Calculated properties

MoReS₄, two-dimensional structure, +2.4% in-plane biaxial strain / GGA-PBEsol / mean density of states in a window of roughly ±0.2 eV centred on E_F: 0.515 states/eV per atom
tetragonal Hf₄CrN₅ (#87) / GGA-PBEsol / mean density of states in a window of roughly ±0.2 eV centred on E_F: 0.374 states/eV per atom / spin polarisation of the electronic states near the Fermi level: 12.34 % / largest atomic spin magnetic moment: 1.993 Bohr magnetons
orthorhombic TiTaW (#74), [001] axis strained uniaxially by -1.2% / GGA-PBEsol / mean density of states in a window of roughly ±0.2 eV centred on E_F: 0.927 states/eV per atom / total energy per atom referenced to zero strain: 1.500 meV per atom / uniaxial stress σ (positive in tension): -2.315 GPa
trigonal CuFeSe₂ (#156) / GGA-PBE / mean density of states in a window of roughly ±0.2 eV centred on E_F: 1.049 states/eV per atom / mean magnitude of the group velocity on the Fermi surface: 1.932 10⁵ m/s / spin polarisation of the electronic states near the Fermi level: -36.16 % / largest atomic spin magnetic moment: 3.169 Bohr magnetons